[r2SCAN] MgZnTeSe (R3m): compression modulus = 49 GPa
[r2SCAN+rVV10] Ta3W2Mo4 (I4/mmm): compression modulus = 268 GPa